DFT results

* Ag<sub>3</sub>HfSc<sub>4</sub> (space group P4/mmm, #123): r2SCAN meta-GGA absorption cross section per unit volume of a small sphere in water from 400 to 700 nm 25 μm²/μm³, absorption cross section per unit volume of a small sphere in water from 700 to 1350 nm 7.3 μm²/μm³
* La6RhIr (space group P-31c): r2SCAN meta-GGA absorption cross section per unit volume of a small sphere in water from 400 to 700 nm 22 μm²/μm³, absorption cross section per unit volume of a small sphere in water from 700 to 1350 nm 5.2 μm²/μm³
* SnScSe<sub>3</sub> (space group Cmc2<sub>1</sub>, #36): r2SCAN+rVV10 absorption cross section per unit volume of a small sphere in water from 400 to 700 nm 9.0 μm²/μm³, absorption cross section per unit volume of a small sphere in water from 700 to 1350 nm 3.3 μm²/μm³
* Al<sub>5</sub>Zn<sub>2</sub>Sc<sub>4</sub> (space group P2/m, #10): r2SCAN meta-GGA absorption cross section per unit volume of a small sphere in water from 400 to 700 nm 17 μm²/μm³, absorption cross section per unit volume of a small sphere in water from 700 to 1350 nm 6.6 μm²/μm³
* Pt2Bi3Te (space group P-3m1): r2SCAN+rVV10 absorption cross section per unit volume of a small sphere in water from 400 to 700 nm 15 μm²/μm³, absorption cross section per unit volume of a small sphere in water from 700 to 1350 nm 4.0 μm²/μm³
* Al<sub>3</sub>Au<sub>2</sub>Ca<sub>2</sub> (space group C2/m, #12): r2SCAN meta-GGA absorption cross section per unit volume of a small sphere in water from 400 to 700 nm 18 μm²/μm³, absorption cross section per unit volume of a small sphere in water from 700 to 1350 nm 5.8 μm²/μm³
* RuRh4Pt5 (space group P4/mmm): r2SCAN meta-GGA absorption cross section per unit volume of a small sphere in water from 400 to 700 nm 7.8 μm²/μm³, absorption cross section per unit volume of a small sphere in water from 700 to 1350 nm 1.6 μm²/μm³
* LaRh4Cu (space group P-6m2): r2SCAN meta-GGA absorption cross section per unit volume of a small sphere in water from 400 to 700 nm 13 μm²/μm³, absorption cross section per unit volume of a small sphere in water from 700 to 1350 nm 3.6 μm²/μm³
* AlGa<sub>6</sub>Ag<sub>2</sub> (space group R3, #146): r2SCAN meta-GGA absorption cross section per unit volume of a small sphere in water from 400 to 700 nm 5.2 μm²/μm³, absorption cross section per unit volume of a small sphere in water from 700 to 1350 nm 1.5 μm²/μm³
* LaPd4Ga8 (space group I4/mmm): r2SCAN meta-GGA absorption cross section per unit volume of a small sphere in water from 400 to 700 nm 15 μm²/μm³, absorption cross section per unit volume of a small sphere in water from 700 to 1350 nm 4.2 μm²/μm³
* SrCaAg2 (space group P4/mmm): r2SCAN meta-GGA absorption cross section per unit volume of a small sphere in water from 400 to 700 nm 37 μm²/μm³, absorption cross section per unit volume of a small sphere in water from 700 to 1350 nm 12 μm²/μm³
* Pt<sub>9</sub>LaCa<sub>2</sub> (space group R-3m, #166): r2SCAN meta-GGA absorption cross section per unit volume of a small sphere in water from 400 to 700 nm 15 μm²/μm³, absorption cross section per unit volume of a small sphere in water from 700 to 1350 nm 4.1 μm²/μm³